Within PBEsol on HSE06 geometries, Ga on Mg's site next to a vacancy of Mg in MgO (Fm-3m) (charge +2, spin 3/2, about C2v symmetry, nucleus: Mg with 6 O at 2.00 to 2.23 Å, 2.23 Å from the atom with the most spin, mean of 2 alike) is found to have a ²⁵Mg NQCC of 2.57 MHz and a spin-up minus spin-down electron count in the atom's Voronoi cell of 0.005 electrons.